| Compound | Symmetry | System | Functional | Remark | Result |
|---|---|---|---|---|---|
| ordered Mo0.5W0.5V2 | F-43m | - | HSE06 | - | DOS within ~0.2 eV of EF 0.392 states/eV per atom; shear modulus (VRH average) 93.80 GPa; VRH Young's modulus 250.3 GPa; elastic stiffness coefficient c11 381.9 GPa; elastic stiffness coefficient c12 186.6 GPa; elastic stiffness coefficient c44 91.32 GPa |
| ordered NaSn0.5Ge0.5Cl3 | R3 | - | LDA | - | formation energy per atom -1.42 eV per atom |
| AuCs2H5 | I4mm | - | PBEsol+D3 | without LO-TO splitting | highest Γ-point phonon frequency 2038 cm⁻¹ |
| Ti4Ag | I4/mmm | shear strain of +1.5% between the [100] and [001] directions | r2SCAN | - | average distance from each atom to its closest neighbor 2.839 angstrom; minimum first-shell distance around Ti 2.824 angstrom; d_max from Ti to its first coordination shell 2.966 angstrom |
| ordered Sc0.75In0.25N | Pmmm | biaxially strained by +1.2% in the (010) plane | PBEsol | - | lowest q = 0 optical phonon frequency ν_opt (minus sign if imaginary) 115.1 cm⁻¹ |
| InCu4Sn | F-43m | - | HSE06 | - | DOS within ~0.2 eV of EF 0.201 states/eV per atom |
| SnZrS3Se | C2/m | - | r2SCAN | - | hole effective mass (harmonic mean over directions) 0.596 m_e |
| Pd5CdAs | P4/mmm | on the lattice of Pd5InAs | r2SCAN | - | theoretical Eg 0.00 eV |
| C2BrNO | P-1 | at 3 GPa | HSE06+D3 | - | d_max from O to its first coordination shell 1.192 angstrom; (V − V0)/V0 -22.24 % |
| InCsO2 | R-3m | - | PBEsol+D3 | - | lowest q = 0 optical phonon frequency ν_opt (minus sign if imaginary) 62.23 cm⁻¹ |
| MoTi3 | Immm | - | PBEsol | - | crystallographic density Dx 6.189 g cm⁻³; average distance from each atom to its closest neighbor 2.623 angstrom; cell length a 3.158 angstrom; b 4.534 angstrom; lattice constant c 8.978 angstrom; mean Ti-site bond distance (CN = 8) 2.794 angstrom |
| BeHF | I212121 | -3% biaxial strain in the (100) plane | rVV10 | - | V/N 9.8 Å³/atom |